Calculated properties

Compound; System; Theory; Remark; Result
amorphous oxide of In and Zn in the atomic ratio 2:1; "In atom (with a share of the trapped electrons; neighbours O at 2.18, 2.21, 2.24 and 2.31 Å; nearest metal In at 2.81 Å; 2.14 Å from the defect) at an O vacancy holding one H (charge -1; as H on metal; the missing O was bonded to 3 In and 1 Zn; nearest metals In at 1.9 Å, In at 2.1 Å, In at 2.6 Å, Zn at 2.7 Å and In at 2.9 Å)"; HSE06 on r2SCAN geometries; "such values missed their lab check, which had only other elements; a learned potential made the glass; it may ionize in a larger cell; metals trap two of the electrons, and in HSE06 such forms are almost never as stable as charge +1; the sign means little, as η is near 1"; "C_Q (e²qQ/h) of ¹¹⁵In -118 MHz; EFG asymmetry parameter η 0.87"
amorphous multicomponent oxide with In, Ga and Zn cations in a mole ratio of 2:3:1; "In atom (bonded to 5 O and 1 H; to 5 O without the defect; 1.96 Å from the defect) at interstitial H (charge -1; as H on metal; nearest metals In at 1.9 Å, In at 2.0 Å, Ga at 2.7 Å, In at 3.1 Å and Zn at 3.2 Å)"; DFT-r2SCAN; "such values missed their lab check, which had only other elements; a learned potential made the glass; usually not the lowest form at this charge; includes a lasting rearrangement of the glass"; "C_Q (e²qQ/h) of ¹¹⁵In 173 MHz; EFG asymmetry parameter η 0.64"
amorphous multicomponent oxide with In, Ga and Zn cations in a mole ratio of 10:1:1; "In atom (bonded to 5 O; 3.01 Å from the defect) at an O vacancy holding one H (charge -1; as H on metal; the missing O was bonded to 3 In and 1 Ga; nearest metals In at 1.8 Å, Ga at 1.9 Å, In at 2.4 Å, In at 2.8 Å and In at 3.4 Å)"; DFT-r2SCAN; "such values missed their lab check, which had only other elements; a learned potential made the glass; it may ionize in a larger cell; metals trap two of the electrons, and in HSE06 such forms are almost never as stable as charge +1"; "C_Q (e²qQ/h) of ¹¹⁵In -165 MHz; EFG asymmetry parameter η 0.70"
amorphous oxide of In and Ga in the atomic ratio 2:1; "In atom (bonded to 6 O; 3.78 Å from the defect) at interstitial H (charge -1; as a hydroxyl; nearest metals Ga at 2.5 Å, In at 2.6 Å, In at 2.7 Å, Ga at 2.8 Å and In at 3.5 Å)"; DFT-r2SCAN; "such values missed their lab check, which had only other elements; a learned potential made the glass; it may ionize in a larger cell; metals trap two of the electrons, and in HSE06 such forms are almost never as stable as charge +1"; "C_Q (e²qQ/h) of ¹¹⁵In -160 MHz; EFG asymmetry parameter η 0.40"
amorphous In2O3; "In atom (with a share of the trapped electrons; neighbours O at 2.12, 2.19, 2.26, 2.36 and 2.52 Å; nearest metal In at 3.26 Å; 2.86 Å from the defect) at interstitial H (charge -1; as a hydroxyl; nearest metals In at 2.5 Å, In at 2.7 Å, In at 2.9 Å, In at 2.9 Å and In at 3.1 Å)"; LAK on r2SCAN geometries; "such values missed their lab check, which had only other elements; a learned potential made the glass; the structure isn't a minimum in HSE06; it may ionize in a larger cell; metals trap two of the electrons, and in HSE06 such forms are almost never as stable as charge +1"; "C_Q (e²qQ/h) of ¹¹⁵In -203 MHz; EFG asymmetry parameter η 0.17"
amorphous multicomponent oxide with In, Ga and Zn cations in a mole ratio of 5:1:6; "In atom (bonded to 6 O; to 5 O without the defect; 3.72 Å from the defect) at an O vacancy (charge +2; the missing O was bonded to 4 Zn; nearest metals Zn at 2.5 Å, Zn at 2.6 Å, Zn at 2.6 Å, Zn at 2.9 Å and Zn at 3.0 Å)"; HSE06 on r2SCAN geometries; "such values missed their lab check, which had only other elements; a learned potential made the glass"; C_Q (e²qQ/h) of ¹¹⁵In 293 MHz
amorphous oxide of In and Zn in the atomic ratio 5:1; "In atom (bonded to 5 O; 3.42 Å from the defect) at interstitial H (charge -1; as H on metal; nearest metals Zn at 1.7 Å, In at 1.9 Å, In at 2.3 Å, In at 3.1 Å and In at 3.4 Å)"; HSE06 on r2SCAN geometries; "such values missed their lab check, which had only other elements; a learned potential made the glass; usually not the lowest form at this charge"; C_Q (e²qQ/h) of ¹¹⁵In 141 MHz
amorphous oxide of In and Ga in the atomic ratio 3:1; "In atom (with a share of the trapped electrons; neighbours O at 2.04, 2.10, 2.12, 2.24 and 2.37 Å; nearest metal Ga at 3.12 Å; 2.25 Å from the defect) at an O vacancy (charge 0; the missing O was bonded to 2 In and 2 Ga; nearest metals Ga at 1.7 Å, In at 2.3 Å, Ga at 2.4 Å, In at 2.5 Å and Ga at 3.5 Å)"; DFT-r2SCAN; "such values missed their lab check, which had only other elements; a learned potential made the glass; the structure isn't a minimum in HSE06; it may ionize in a larger cell"; "C_Q (e²qQ/h) of ¹¹⁵In -293 MHz; EFG asymmetry parameter η 0.34"
amorphous oxide of In and Ga in the atomic ratio 1:2; "In atom (bonded to 6 O; to 5 O without the defect; 3.36 Å from the defect) at interstitial H (charge -1; as H on metal; nearest metals Ga at 1.5 Å, Ga at 2.8 Å, Ga at 3.0 Å, Ga at 3.3 Å and In at 3.4 Å)"; DFT-r2SCAN; "such values missed their lab check, which had only other elements; a learned potential made the glass; usually not the lowest form at this charge"; "C_Q (e²qQ/h) of ¹¹⁵In -180 MHz; EFG asymmetry parameter η 0.35"
amorphous multicomponent oxide with In, Ga and Zn cations in a mole ratio of 4:1:1; "In atom (bonded to 6 O; 2.87 Å from the defect) at interstitial H (charge +1; as a hydroxyl; nearest metals In at 2.7 Å, Zn at 2.7 Å, Zn at 2.8 Å, In at 2.8 Å and In at 2.9 Å)"; HSE06 on r2SCAN geometries; "such values missed their lab check, which had only other elements; a learned potential made the glass"; C_Q (e²qQ/h) of ¹¹⁵In 278 MHz
amorphous multicomponent oxide with In, Ga and Zn cations in a mole ratio of 4:2:3; "In atom (bonded to 5 O; 3.05 Å from the defect) at an O vacancy with one H 2.2 Å away (charge -1; as H on metal; the missing O was bonded to 1 In, 1 Ga and 2 Zn; the metals nearest to the vacant site are Zn at 1.4 Å, Ga at 1.5 Å, Zn at 2.0 Å, In at 2.4 Å and Zn at 3.4 Å)"; HSE06 on r2SCAN geometries; "such values missed their lab check, which had only other elements; a learned potential made the glass; it may ionize in a larger cell; metals trap two of the electrons, and in HSE06 such forms are almost never as stable as charge +1"; C_Q (e²qQ/h) of ¹¹⁵In -206 MHz
amorphous oxide of In and Ga in the atomic ratio 1:1; In atom (bonded to 6 O at 2.07 to 2.48 Å), no defects, quench #5; r2SCAN with semicore states; "such values missed their lab check, which had only other elements; a learned potential made the glass"; C_Q (e²qQ/h) of ¹¹⁵In 166 MHz